{"compound": "fcc Cu Σ13 (320)[001] symmetric tilt GB with Ti at the boundary", "system": "solute coverage 1.45 atoms/nm²", "method": "PBEsol", "remark": "the same calculation in r2SCAN missed its lab check", "segregation energy from its most stable site in bulk Cu (negative if bound) (most stable site) [eV]": -0.57}